First-principles data

optPBE-vdW predicts that a neutral Ag vacancy in Au2AgTe4 in C2/c (28-atom cell) has a D(E) averaged from about 0.4 eV below to about 0.4 eV above E_F of 0.470 states/eV per atom.
HSE06 gives the (11-20) surface of LiO in P-6m2 (9.3 Å film) an E_surf of 0.92 J m-2.
optB88-vdW predicts that substitutional Li on the Ti site (Li_Ti) in ramsdellite TiO2 (1/8 substitution) has a calculated energy gap between occupied and unoccupied states of 0.477 eV.
HSE03+SOC gives the (110) surface plane of Mg2AuSn intermetallic in P4/mmm, tetragonal (film 6.9 angstroms in thickness) a work function Φ of 4.14 eV.
r²SCAN predicts that the (101) surface plane of Ti4CuBi2 intermetallic in I4/mcm, tetragonal (film 4.4 angstroms in thickness) has a calculated band gap of 0.00 eV.
r²SCAN gives neutral interstitial He (He_i) in Ir4Ga3Al intermetallic in P4/mmm, tetragonal (cell size N_atoms = 32) (remark: doubtful) a D(E) averaged from about 0.4 eV below to about 0.4 eV above E_F of 0.242 states/eV per atom.
r²SCAN gives the neutral Ni vacancy (V_Ni) (13-fold site) in Ni7Cu2 intermetallic in P-62m, hexagonal (Cu-rich environment, 27 atoms per supercell) an E_f of 1.60 eV.
r²SCAN gives substitutional N on the O site (N_O) in Pd2OCl2 in I4_1/amd, tetragonal (25% N substitution) a cell length a of 6.406 Å, a cell parameter along the c axis of 9.711 Å, an average distance from the impurity site to the 4 nearest atoms of 1.927 Å and a relative change in mean atomic volume of -0.495 %.